crystal; system; method; remark; core-level W 4f7/2 binding energy (from the Fermi level, calibrated to one measured line) [eV]; core-level W 4f7/2 binding-energy shift (relative to the substrate's own line) [eV]
W(110) surface with a 1/2 ML (2×1) oxygen overlayer in threefold sites; "surface W atom (bonded to 2 O and 10 W, and to O of the adsorbate; 1.1 Å below the adsorbate-free surface's top heavy atom) beside the adsorbed product of the step MeOH → OMe* + H* (MeOH dissociates at a bond to H), at a coverage of 0.88/nm²"; RPBE ΔSCF on r2SCAN+rVV10 geometries; "its lab check passed, but had no case like this; the product may have lower forms"; 31.90; 0.51